1. CHClBr⁻ + Cl dissociation channel of gas-phase CHCl2Br⁻ (a loose complex of fragments): ωB97M-V//ωB97X-D3(BJ) (remark: not checked against measurements) dissociation energy at 0 K 2.93 eV